Ba₃ZrSn₂O₉ (#123), at 2 GPa by HSE06@PBE → theoretical smallest direct gap 3.603 eV